crystal; space group; case; method; remark; ΔE_f [eV]
VW₂TaS₈; P3m1; neutral vanadium self-interstitial, 36-atom simulation cell, with respect to the elemental phases; DFT-LDA; doubtful: it includes the strain energy of another functional's geometry; 2.15
Ag6Zn6Sn; C2/m; neutral Ag vacancy (site 1 of 3), 26-atom cell, from the pure elements; optB88-vdW; doubtful: it includes the strain energy of another functional's geometry; 0.29
GaAl3As4; I-42m; neutral Al vacancy (site 2 of 2), 32-atom cell, from the pure elements; TM; doubtful: it includes the strain energy of another functional's geometry; 3.78
GeSi₂; Pm; Geᵢ[0], 24-atom supercell, Si-rich conditions; DFT (PBEsol); doubtful; 2.93
Ta3MoSi2C6; P3m1; neutral Ta vacancy (site 1 of 3), 48-atom cell, from the pure elements; HSE06 hybrid DFT; doubtful: it includes the strain energy of another functional's geometry; 4.74
ScIn₅N₆; P3m1; V_In[0] (site 4 of 5), 36-atom simulation cell, with respect to the elemental phases; DFT (PBEsol); -; 6.47
Rb₂ThSnS₄; P2/m; V_S[0] (next to 2 Sn and 1 Th), 32-atom simulation cell, with respect to the elemental phases; HSE06 hybrid DFT; -; 3.63
tetragonal silver tetraiodomercurate; -; V_Hg[0], 35-atom simulation cell, with respect to the elemental phases; HSE06 hybrid DFT; doubtful: it includes the strain energy of another functional's geometry; 3.04
ScInGaN₃; C2; V_In[0] (site 1 of 2), 36-atom simulation cell, with respect to the elemental phases; r2SCAN meta-GGA; -; 4.98
LaBiTe; Pnma; Bi_Te[0], 24-atom simulation cell, with respect to the elemental phases; HSE06 hybrid DFT; doubtful: it includes the strain energy of another functional's geometry; 1.86
WSi₄C₅; R3m; V_Si[0] (site 2 of 4), 40-atom simulation cell, with respect to the elemental phases; r2SCAN meta-GGA; -; 6.75
Mg₃Au₂Zn₂; Cmmm; Hᵢ[0], 28-atom simulation cell, with respect to the elemental phases; MS1; doubtful: it includes the strain energy of another functional's geometry; 0.61
LiTaRuSi; F4̄3m; Si_Ru[0], 32-atom simulation cell, with respect to the elemental phases; r2SCAN meta-GGA; -; 5.70
Mg₃TiTa₃N₈; R3̄m; V_Ta[0], 30-atom simulation cell, with respect to the elemental phases; r2SCAN+SOC; -; 8.74
CaLaPd₅As₂; P4/mmm; Pdᵢ[0], 36-atom simulation cell, with respect to the elemental phases; DFT (PBEsol); -; 1.91
Sc₄Rh₂CuZn; R3̄m; V_Zn[0], 32-atom simulation cell, with respect to the elemental phases; SevenNet-l3i5 (machine-learned potential); -; 0.69
Ba₂Bi₂Se₅; P3̄m1; Bi_Se[0] (next to 6 Ba), 36-atom simulation cell, with respect to the elemental phases; r2SCAN+D3(BJ); -; 3.96
MnPt₂Cu₅; Pbam; Pt_Mn[0], 32-atom simulation cell, with respect to the elemental phases; HSE06 hybrid DFT; doubtful: it includes the strain energy of another functional's geometry; 0.83
TaSnS₃Se; P3m1; V_Se[0], 24-atom simulation cell, with respect to the elemental phases; OFR2; doubtful: it includes the strain energy of another functional's geometry; 2.37
V₃MnGa₂C₂; P3m1; Hᵢ[0], 32-atom simulation cell, with respect to the elemental phases; r2SCAN+rVV10; doubtful: it includes the strain energy of another functional's geometry; 0.53
IrZnGa; P-62m; neutral Zn vacancy, 27-atom cell, from the pure elements; r2SCAN meta-GGA; -; 1.45
TiW₂NbSe₈; P6̄m2; Ti_W[0], 36-atom simulation cell, with respect to the elemental phases; PET-MAD-S 1.6 (machine-learned potential); doubtful: it includes the strain energy of another functional's geometry; -1.46
Cu₄Zn₈Sn; C2/m; Cu_Zn[0] (10-fold site), 26-atom simulation cell, with respect to the elemental phases; HSE06 hybrid DFT; doubtful: it includes the strain energy of another functional's geometry; -0.15
InGa₃Te₃S; P3m1; V_Te[0] (site 2 of 3), 32-atom simulation cell, with respect to the elemental phases; DFT-LDA; doubtful: it includes the strain energy of another functional's geometry; 2.62